First-principles data

Task: estimate the r2SCAN meta-GGA result for an O atom (bonded to 2 In and 1 Ga; 3.09 Å from the defect) at interstitial H (charge -1; as H on metal; nearest metals In at 1.8 Å, In at 2.0 Å, In at 3.0 Å, In at 3.4 Å and Ga at 3.5 Å) in amorphous oxide of In and Ga in the atomic ratio 2:1 (remark: such values missed their lab check; a learned potential made the glass; usually not the lowest form at this charge; includes a lasting rearrangement of the glass).
Answer: ¹⁷O quadrupolar coupling constant C_Q 5.29 MHz and EFG asymmetry parameter η 0.21

Q: What does r2SCAN meta-GGA give for an O atom (bonded to 1 Ga and 2 Zn; 3.75 Å from the defect) at an O vacancy holding two H (charge +2; as one H on metal and a hydroxyl; the missing O was bonded to 3 In and 1 Ga; nearest metals In at 2.1 Å, In at 2.2 Å, Ga at 2.4 Å, In at 2.4 Å and Ga at 3.7 Å) in amorphous In-Ga-Zn oxide (In:Ga:Zn = 3:2:1) (remark: such values missed their lab check; a learned potential made the glass)?
A: The ¹⁷O quadrupolar coupling constant C_Q is 5.44 MHz and the EFG asymmetry parameter η is 0.23.